## CoAg [R-3m]
MACE-MPA-0 (machine-learned potential) results
ΔE relative to Cmmm: -44.22 meV/atom

## RuCo [R-3m]
PET-OMat-S (machine-learned potential) results
remark: not the ground state
ΔE relative to Cmmm: -193.9 meV/atom

## PbSrZr2O6 [P4/mmm]
WC results
remark: doubtful: it includes the strain energy of another functional's geometry
ΔE relative to Cmmm: 34.86 meV/atom

## CsCl-type TaW
EAM (force field) results
ΔE relative to Cmmm: 27.02 meV/atom